DFT results

ZnO, Cu_Zn, charge +1, spin 1, about C1 symmetry, nucleus: Cu with 4 O at 1.88 to 1.91 Å, part of the defect and with the most spin by r2SCAN on HSE06 geometries (remark: transition-metal guests' couplings missed their lab check; the orbital term is left out, and may be large) -> b(⁶³Cu) in A∥ = a + 2b -35.1 MHz
InGaZnO4 quenched into the amorphous state at 3 K ps⁻¹, In atom (bonded to 6 O; 3.29 Å from the defect) at interstitial H (charge +1; as a hydroxyl; nearest metals Zn at 2.4 Å, Zn at 2.5 Å, In at 2.6 Å, Ga at 2.9 Å and In at 3.0 Å) by HSE06 on r2SCAN geometries (remark: such values missed their lab check, which had only other elements; a learned potential made the glass; includes a lasting rearrangement of the glass) -> ¹¹⁵In quadrupolar coupling constant C_Q 133 MHz
amorphous SiO2 surface with 1.4 free OH/nm², etch step (*O)3SiF + HF(g) + HF(g) → (*O)2SiF2 + *OH + HF(g) (HF breaking the Si-O back bond, with a second HF as the proton's relay), at the Si that starts bonded to F at 1.58, O at 1.63, O at 1.63 and O at 1.65 Å, whose 1.65 Å bond breaks, 1.45 nm² cell by HSE06-D3(BJ)//r2SCAN+rVV10 (remark: r2SCAN+rVV10 missed its lab check on barriers; a lower path may exist; one patch of a glass that a learned potential made; one site of one small amorphous model; other bonds change too; the surface is metastable, as it has a lower form) -> ΔETS vs. isolated reactants 0.41 eV, backward barrier from the surface-bound products 2.85 eV
NiSi [Pnma], Na on Ni's site by RPBE on r2SCAN geometries (remark: not checked against measurements) -> heat of solution of sodium (references: bulk Na and bulk Ni) 4.16 eV
4H-SiC, Li_C, on the 2a site with 4 Si neighbours at a mean 1.89 Å by hybrid DFT (HSE06) -> shortest Li–C bond length, q = +3 1.93 Å, off-center displacement of Li (charge state +3) 1.70 Å, shortest Li–C bond length, q = +2 1.92 Å, off-center displacement of Li (charge state +2) 1.73 Å, shortest Li–C bond length, q = +1 1.89 Å, off-center displacement of Li (charge state +1) 1.77 Å
CH3NHCH* → CH3NHC* + H* on Ru(0001) by harmonic transition-state theory on rev-vdW-DF2 (remark: this method missed its lab check on barriers) -> log10 of the forward rate constant in s⁻¹ at 200 °C 13.0, log10 of the forward rate constant in s⁻¹ at 300 °C 13.1, log10 of the forward rate constant in s⁻¹ at 400 °C 13.1, common logarithm of the rate constant of the back reaction in s⁻¹ per site, at 300 °C and unit coverages 6.4
initially bare Mo(110), after adsorbing 10.7 N per nm², reaction N(g) → N(surface), 0.84 nm² cell by RPBE//r2SCAN+rVV10 (remark: r2SCAN+rVV10 missed its lab check; a rebuilt layer, which a real surface needn't reach) -> ΔEr averaged over coverage from 0 to this value -6.08 eV
monolayer MoS2, after replacing 11.5 S per nm² by 2 O each, 1.40 nm² cell by r2SCAN+rVV10 (remark: a rebuilt layer, which a real surface needn't reach; from a provisional projection) -> initial-state average ICOHP of the back bonds to S left unbroken, for surface Mo that gains 2 added O neighbours -3.46 eV, ICOHP_avg,after of retained Mo–S back bonds for surface Mo coordinated by 2 added O -5.70 eV
bare Si(100) in the p(2×2) buckled-dimer reconstruction, S atom (bonded to H and C, and to Si of the surface) of intact adsorbed BuSH, coverage 0.85 per nm² by r2SCAN ΔSCF on r2SCAN+rVV10 geometries (remark: not checked against measurements) -> core-level S 2p3/2 binding-energy shift (relative to S bonded to H and C in gaseous BuSH) 0.34 eV, initial-state part of the S 2p3/2 shift (relative to S bonded to H and C in gaseous BuSH) 2.96 eV, final-state (screening) part of the S 2p3/2 shift (relative to S bonded to H and C in gaseous BuSH) -2.62 eV
amorphous Si3N4 slab terminated by NH2 (4.3 nm⁻²) and NH (4.3 nm⁻²), C atom (bonded to 3 H and N; C-N 1.45 Å; one of 7 alike) of intact adsorbed Zr(NMe2)4, coverage 0.86 per nm² by PBEsol ΔSCF on r2SCAN+rVV10 geometries (remark: not checked against measurements; one small patch, and a learned potential made the glass; the surface is metastable, as it has a lower form; partly dissociated, with a bond stretched by over 18%; a bond of the surface opens) -> C 1s core-level shift relative to C bonded to 3 H and N in gas-phase Zr(NMe2)4 -0.71 eV
reaction Rh(cod)* + O* → Rh(cyclo[CCH2CH2CHCHCH2CH2CH])* + OH* on Rh(211), cod: 1,5-cyclooctadiene by r2SCAN+rVV10//rev-vdW-DF2 (remark: the same calculation in rev-vdW-DF2 missed its lab check; the slab's lower magnetic state isn't used) -> transition-state energy relative to the separately adsorbed reactants 1.27 eV
gaseous WHF4, name: tetrafluorohydridotungsten by ωB97X-D3(BJ) -> W-H internuclear distance 1.673 Å, minimum center–ligand bond length r(W–F) 1.820 Å, maximum W–F distance (central atom to ligand) 1.892 Å, minimum F-W-F angle 90 °, largest fluorine–tungsten–fluorine bond angle 179 °, minimum bond angle θ(F–W–H) 91 °
Ta(NMe2)5 adsorbed on bare InP(110), coverage 0.68 per nm², intact by r2SCAN+rVV10 -> min. d(Ta–P), adsorbate Ta to surface P 2.87 Å, min. d(N–In), adsorbate N to surface In 2.25 Å, maximum adsorption-induced Ta–N bond length change 0.336 Å, maximum adsorption-induced C–N bond length change 0.030 Å, maximum adsorption-induced C–H bond length change 0.018 Å
adsorbed PtI on the Si-terminated (011) facet of PtSi (axes chosen so that b < a < c) by RPBE//rev-vdW-DF2 (remark: the same calculation in rev-vdW-DF2 missed its lab check) -> reaction energy of formation from solid platinum, gaseous HI and gaseous H2 -1.36 eV
single Rh adatom on the Cu(110) surface by r2SCAN+rVV10 (remark: this method missed its lab check on metal adatoms) -> adsorption energy referenced to the isolated gas-phase atom (negative if bound) -4.606 eV
Me-amd* + HCOOH* → HMe-amd* + HCOO* on the Ir(111) surface, HMe-amd: N,N'-dimethylacetamidine, Me-amd: N,N'-dimethylacetamidinate by harmonic transition-state theory on rev-vdW-DF2 (remark: this method missed its lab check on barriers) -> base-10 logarithm of the per-site forward rate constant in s⁻¹ at 200 °C and unit coverages 8.5, base-10 logarithm of the per-site forward rate constant in s⁻¹ at 300 °C and unit coverages 9.1, base-10 logarithm of the per-site forward rate constant in s⁻¹ at 400 °C and unit coverages 9.5, common logarithm of the rate constant of the back reaction in s⁻¹ per site, at 300 °C and unit coverages 7.6
isolated HfO2(011) slab of 3 cation layers cleaved from the bulk polar orthorhombic Pmn21 phase, indexed on a 3.4 × 5.1 × 3.8 Å cell, bare, faces named by its polarization as cut by r2SCAN+rVV10 (remark: not checked against measurements; the film left that phase as it relaxed, and what it became depends on the search) -> half the slab's total excess 2D stress along the 6.81 Å lattice vector (tensile positive) 5.65 N/m, surface excess stress per side of the slab, at right angles to the 6.81 Å cell axis (negative if compressive) 0.67 N/m, magnitude of the excess stress σxy per face (x along the 6.81 Å cell edge) 1.30 N/m
amorphous In-Ga-Zn oxide (In:Ga:Zn = 3:1:2), O atom (bonded to 1 In, 1 Ga and 2 Zn; 3.84 Å from the defect) at an O vacancy holding two H (charge +2; as one H on metal and a hydroxyl; the missing O was bonded to 4 In; nearest metals In at 2.0 Å, In at 2.2 Å, In at 2.3 Å, In at 2.5 Å and Ga at 3.5 Å) by DFT (r2SCAN) (remark: not checked against measurements; a learned potential made the glass; includes a lasting rearrangement of the glass; without the cell's charged background, about 0.2 eV higher per unit of positive charge; with the core hole its sign may differ) -> initial-state oxygen 1s core-electron binding energy minus its mean value in the film without defects -0.12 eV, change in the atom's initial-state O 1s binding energy on introducing the defect 0.04 eV
bare NiAl(110), C atom (bonded to 3 H and S) of intact adsorbed MeSH, coverage 1.08 per nm² by r2SCAN+rVV10 -> C–H bond length 1.09 Å, C–S bond length 1.82 Å, height along the surface normal, measured from the adsorbate-free slab's topmost heavy atom 3.2 Å
gas-phase dissociative ionization e⁻ + ZnH(SMe) → Zn(SMe)⁺ + H + 2 e⁻ by PBE0-D3(BJ)//ωB97X-D3(BJ) (remark: not checked against measurements) -> thermodynamic threshold energy at 0 K 10.95 eV
wurtzite GaN with Ca on 25% of the cation sites and Ta on 12.5% of the cation sites, stress-free, one quasi-random Ga30Ca12Ta6N48 cell by HSE06 on r2SCAN+rVV10 geometries (remark: this method missed its lab check) -> calculated band gap Eg (counting any defect levels) 2.34 eV
bare TiN (100) substrate, C atom (bonded to 2 H, C and Si) of intact adsorbed Si(nPr)Cl3, coverage 0.86 per nm² by RPBE ΔSCF on r2SCAN+rVV10 geometries (remark: not checked against measurements; at best metastable, as a reacted form is lower; a bond of the surface opens; the hole is probably overscreened in this small cell) -> core-level C 1s binding-energy shift (relative to C bonded to 2 H, C and Si in gaseous Si(nPr)Cl3, after adding the adsorbate-free surface's work function) -2.87 eV